Simulation summary

Calculations on NiMn (Amm2) (+1% axial strain in the [010] direction) with optB88-vdW yield a max. atomic spin moment ms of 2.358 Bohr magnetons, a strain energy per atom of 0.476 meV per atom and a σ_uniaxial (tensile > 0) of 1.204 GPa. With r2SCAN, we obtain for Rb2Fe2O3F2 (C2/m) a max. atomic spin moment ms of 3.930 Bohr magnetons.